low-density amorphous InGaZnO4 (5.53 g/cm³), In atom (bonded to 5 O at 2.09 to 2.42 Å), defect-free, melt-quenched sample 2 by DFT-r2SCAN (remark: such values missed their lab check, which had only other elements; a learned potential made the glass) -> ¹¹⁵In quadrupolar coupling constant C_Q -205 MHz, quadrupolar asymmetry parameter ηQ 0.43